Calculated properties

Formula & Symmetry & System & Theory & Theoretical energy band gap [eV] \\
\hline
monoclinic Sn$_5$Ge$_7$ & C2 & - & revTPSS & 0.00 \\
monoclinic Zn$_3$CdS$_2$SeTe & Cm & +1.5% biaxial strain in the (001) plane & r²SCAN & 0.93 \\
triclinic Zr$_3$Se$_2$S$_4$ & P-1 & +0.5% biaxial strain in the (001) plane & HSE06@PBE & 1.63 \\
orthorhombic AuBiCl$_4$ & Cmmm & at 6 GPa & LDA (VWN) & 0.98 \\